Computed values

crystal & symmetry & functional & result \\
\hline
Ag$_{17}$Te$_2$ & #2 & r²SCAN+rVV10 & crystal density 9.49 g/cm³; E$_{hull}$ (compound itself excluded from the hull) 28 meV atom⁻¹; atomisation energy per atom 3.10 eV per atom; density of states at the Fermi level 0.20 per eV per atom \\
Li$_3$TaS$_4$ & #215 & DFT-r2SCAN & crystal density 2.45 g/cm³; E$_{hull}$ (compound itself excluded from the hull) 54 meV atom⁻¹; atomisation energy per atom 4.40 eV per atom \\
La$_4$Ga$_9$Ge & #38 & DFT-r2SCAN & crystal density 6.63 g/cm³; E$_{hull}$ (compound itself excluded from the hull) 10 meV atom⁻¹; atomisation energy per atom 3.97 eV per atom; density of states at the Fermi level 0.32 per eV per atom \\
Mn2As2O7 & P-31m & r²SCAN+U & crystal density 3.84 g/cm³ \\